Computed values

Task: estimate the r²SCAN+rVV10 result for Rb2PdI2Br4 (I4/mmm).
Answer: Rb-projected mean phonon frequency 50 cm^-1, Pd-projected mean phonon frequency 159 cm^-1, I-projected mean phonon frequency 69 cm^-1 and Br-projected mean phonon frequency 103 cm^-1

Task: estimate the DFT (r2SCAN) result for Ta2O5 (C2) (remark: has imaginary modes; without LO-TO splitting).
Answer: ω_max(Γ) 779 cm^-1

Task: estimate the r²SCAN + SOC result for MoP2 (Cmc21) (remark: The undoped crystal's own electrons and holes change the coefficient by 10 μV/K or more up to 10²¹ per cm³ at 300 K, up to 10²¹ at 600 K and up to 10²¹ at 900 K, and the second set's often at heavier doping and lower temperature too. Those values, of which some even have their sign reversed, hang on the overlap, and on giving electrons and holes the same relaxation time. r2SCAN can close a real gap. HSE06 gives these bands no gap).
Answer: intrinsic c-axis conductivity normalised by the relaxation time τ at room temperature 120 ×10¹⁸ per Ω m s, intrinsic c-axis conductivity normalised by the relaxation time τ at 600 K 120 ×10¹⁸ per Ω m s and intrinsic c-axis conductivity normalised by the relaxation time τ at 900 K 120 ×10¹⁸ per Ω m s

Q: What does r²SCAN+rVV10 give for Ba5PtSe4 (I4/mmm) (at 600 K)?
A: The lattice thermal conductivity along the a axis within a single 100 nm grain is 1.8 W/m·K, the lattice thermal conductivity along the b axis within a single 100 nm grain is 1.8 W/m·K and the lattice thermal conductivity along the c axis within a single 100 nm grain is 0.89 W/m·K.

Task: estimate the DFT (r2SCAN) result for Ba3P14 (P21/c).
Answer: root-mean-square displacement of Ba along one axis at 0 K 0.046 Å and root-mean-square displacement of P along one axis at 0 K 0.058 Å

Task: estimate the HSE06 + SOC result for holes in TiP-type HfAs (P63/mmc).
Answer: thermoelectric power (TEP) at room temperature with doping of 1e+18 per cubic centimetre -21 μV/K, thermoelectric power (TEP) at room temperature with doping of 1e+19 per cubic centimetre -21 μV/K, thermoelectric power (TEP) at room temperature with doping of 1e+20 per cubic centimetre -21 μV/K and thermoelectric power (TEP) at room temperature with doping of 1e+21 per cubic centimetre 3 μV/K

Q: What does DFT (r2SCAN) give for 6H-ZnS (at 600 K)?
A: The κph ∥ a is 13 W/m·K, the lattice thermal conductivity along the b axis is 13 W/m·K and the c-axis phonon thermal conductivity kph is 12 W/m·K.

Task: estimate the r²SCAN+rVV10 and r²SCAN result for ZnC4N6 (Pnma).
Answer: wavenumber ν̃ of the most intense IR line 2267 cm^-1, intensity of the strongest infrared line 3921 km/mol, IR intensity summed over all modes 9329 km/mol and maximum polar-mode LO frequency ωLO 2369 cm^-1

Task: estimate the DFT (r2SCAN) result for MgIn2GeN4 (I-42m).
Answer: highest lattice vibrational frequency 722 cm^-1, highest LO phonon frequency at Γ 722 cm^-1, centroid of the phonon DOS 385 cm^-1, θD (from mean phonon frequency) 740 K, largest phonon band gap 95 cm^-1 and ZPVE 71.7 meV/atom

Task: estimate the r²SCAN + SOC result for electrons in the conduction band of LaInWO6 (P-31c).
Answer: thermoelectric power (TEP) at 600 K with doping of 1e+18 per cubic centimetre -600 μV/K, thermoelectric power (TEP) at 600 K with doping of 1e+19 per cubic centimetre -403 μV/K, thermoelectric power (TEP) at 600 K with doping of 1e+20 per cubic centimetre -217 μV/K and thermoelectric power (TEP) at 600 K with doping of 1e+21 per cubic centimetre -85 μV/K

Q: What does PBEsol on HSE06 bands + SOC give for hole transport in 1T-PtS2 (remark: Along at least one direction, the mobility isn't converged)?
A: The drift mobility along the a axis at room temperature is 44 cm2/V·s and the c-axis drift mobility (300 K) is 31 cm2/V·s.

Q: What does DFT (r2SCAN) give for Cu2VO3(PO4) (Cm) (remark: has imaginary modes)?
A: The wavenumber of the most imaginary phonon mode is -49 cm^-1, the highest lattice vibrational frequency is 1150 cm^-1 and the highest LO phonon frequency at Γ is 1150 cm^-1.

Q: What does DFT (r2SCAN) give for ZrF4 (P42/m) (at 300 K)?
A: The phonon frequency at which cumulative κ_lat reaches 50% of the total is 73 cm^-1 and the phonon frequency at which cumulative κ_lat reaches 90% of the total is 147 cm^-1.

Q: What does r²SCAN + SOC give for electrons in the conduction band of gamma-Si3N4?
A: The thermoelectric power (TEP) at 900 K with doping of 1e+18 per cubic centimetre is -613 μV/K, the thermoelectric power (TEP) at 900 K with doping of 1e+19 per cubic centimetre is -416 μV/K, the thermoelectric power (TEP) at 900 K with doping of 1e+20 per cubic centimetre is -224 μV/K and the thermoelectric power (TEP) at 900 K with doping of 1e+21 per cubic centimetre is -76 μV/K.

Q: What does DFT (r2SCAN) give for rock-salt MgSe (Fm-3m)?
A: The hole Fröhlich coupling constant is 2.2 and the electron polaron coupling constant α is 1.2.

Task: estimate the r²SCAN + SOC result for electrons in the conduction band of apatite-type Sr5(AsO4)3F.
Answer: thermoelectric power (TEP) at 900 K with doping of 1e+18 per cubic centimetre -539 μV/K, thermoelectric power (TEP) at 900 K with doping of 1e+19 per cubic centimetre -342 μV/K and thermoelectric power (TEP) at 900 K with doping of 1e+20 per cubic centimetre -161 μV/K

Q: What does HSE06 + SOC give for hole transport in NaCdAs (Pnma)?
A: The maximum power factor per unit relaxation time (PF/τ) at room temperature is 5.1 ×10¹⁰ W/(m K² s), the maximum power factor per unit relaxation time (PF/τ) at 600 K is 18 ×10¹⁰ W/(m K² s) and the maximum power factor per unit relaxation time (PF/τ) at 900 K is 34 ×10¹⁰ W/(m K² s).

Task: estimate the r²SCAN+U result for Sr2FeScO5 (Cmc21) (at 600 K).
Answer: 100 × F_cubic/F_harmonic at classical thermal displacements 23, percentage contribution of four-phonon processes to the scattering of heat-carrying phonons 12 and tunnelling contribution as a percentage of thermal conductivity 26

Task: estimate the HSE06 + SOC result for hole transport in Cs2PtC2 (P-3m1).
Answer: maximum power factor per unit relaxation time (PF/τ) at room temperature 56 ×10¹⁰ W/(m K² s), maximum power factor per unit relaxation time (PF/τ) at 600 K 79 ×10¹⁰ W/(m K² s) and maximum power factor per unit relaxation time (PF/τ) at 900 K 97 ×10¹⁰ W/(m K² s)

Q: What does r²SCAN+U and HSE06 give for β-MnO2 (P42/mnm)?
A: The εs is 21.9.
Experimentally, it has a static permittivity of 12.8 (pyrolusite).

Q: What does DFT (r2SCAN) give for Nb2Pt3S8 (Pbam)?
A: The effective longitudinal optical phonon frequency is 19 meV.

Q: What does r²SCAN+rVV10 give for Mn2TiSe6 (C2/m)?
A: The nearest-neighbour Mn–Se distance is 2.47 Å and the nearest-neighbour Ti–Se distance is 2.55 Å.

Q: What does HSE06 + SOC give for electrons in wurtzite MgTe (P63mc)?
A: The thermoelectric power (TEP) at room temperature with doping of 1e+18 per cubic centimetre is -278 μV/K, the thermoelectric power (TEP) at room temperature with doping of 1e+19 per cubic centimetre is -110 μV/K and the thermoelectric power (TEP) at room temperature with doping of 1e+20 per cubic centimetre is -35 μV/K.

Task: estimate the hybrid DFT (HSE06) result for the F 1s core level of BaAlGeF (P4/nmm).
Answer: BE relative to EF 683.73 eV

Q: What does r²SCAN+rVV10 give for PtGeS4 (C2/m)?
A: The highest lattice vibrational frequency is 368 cm^-1, the centroid of the phonon DOS is 248 cm^-1, the θD (from mean phonon frequency) is 475 K, the largest phonon band gap is 0 cm^-1, the ZPVE is 46.0 meV/atom and the isochoric specific heat capacity (298 K) is 0.332 kJ/(kg K).

Q: What does r²SCAN+rVV10 give for defect chalcopyrite CdGa2Te4 (I-4) (at 300 K)?
A: The median free path of the heat carriers is 78 nm, the median phonon group velocity (heat-carrying modes) is 1.6 km/s and the τ_median of heat-conducting phonons is 47 ps.

Task: estimate the PBEsol+U result for wolframite-type NiMoO4.
Answer: optical dielectric constant 6.30, ionic contribution to the dielectric constant 10.9, refraction index 2.51, n_max − n_min 0.218, normal-incidence reflectance below the band gap 0.185 and electronic polarizability 9.69 Å³ per formula unit

Task: estimate the DFT (r2SCAN) result for RbSbBrF3 (P-1).
Answer: calculated energy band gap 4.19 eV

Task: estimate the DFT (r2SCAN) result for GaHfSbO6 (P42nm).
Answer: effective longitudinal optical phonon frequency 75 meV

Q: What does DFT (PBEsol) give for MnNiP (P-62m)?
A: The room-temperature resistivity is 51.0 μΩ·cm.

Q: What does DFT (r2SCAN) give for BaIr2O6 (R3)?
A: The root-mean-square displacement of Ba along one axis at 298 K is 0.103 Å, the root-mean-square displacement of Ir along one axis at 298 K is 0.060 Å and the root-mean-square displacement of O along one axis at 298 K is 0.083 Å.

Q: What does HSE06 + SOC give for Ag6SiO4(SeO4) (I41/amd)?
A: The intrinsic a-axis conductivity per unit relaxation time (σa/τ) at T = 600 K is 0.0015 ×10¹⁸ per Ω m s, the intrinsic a-axis conductivity per unit relaxation time (σa/τ) at T = 900 K is 0.037 ×10¹⁸ per Ω m s, the intrinsic c-axis conductivity normalised by the relaxation time τ at 600 K is 0.0017 ×10¹⁸ per Ω m s and the intrinsic c-axis conductivity normalised by the relaxation time τ at 900 K is 0.043 ×10¹⁸ per Ω m s.